Calculated properties

the reaction Ir(CH2CHCH2)(CO)3* + H* → Ir(CO)3* + CH3CHCH2* on Ir(211) precovered with 5.5 H per nm² (1.82 nm² cell) was studied in optB88-vdW//rev-vdW-DF2 (remark: the same calculation in rev-vdW-DF2 missed its lab check on clean surfaces' barriers; an adsorbed state may be short-lived; it may split as it lands; only an estimate, as no saddle converged), where its activation barrier from the separately adsorbed reactants equals 0.59 eV.
Within optB88-vdW//rev-vdW-DF2, the surface step MoO2I2* + Si* → MoO2I* + SiI* on an Mo(321) slab carrying 5.4 preadsorbed Si atoms per nm² (1.11 nm² cell) (remark: the same calculation in rev-vdW-DF2 missed its lab check on clean surfaces' barriers; it may split as it lands) is found to have an activation barrier from the separately adsorbed reactants of 0.75 eV.
the reaction Rh(EtCp)(chd)* + O* → Rh(cyclo[C(CHCH3)CHCHCHCH])(chd)* + OH* on Rh(111) precovered with 7.6 O per nm² (1.57 nm² cell, chd: 1,3-cyclohexadiene) was studied in RPBE//rev-vdW-DF2 (remark: the layer rearranges into a lower form than its reference; includes a transfer of charge that depends on the cell, and is probably overstated; the layer has a lower arrangement that the search missed; the search may have missed a lower arrangement of the layer), where its activation barrier from the separately adsorbed reactants equals 1.03 eV.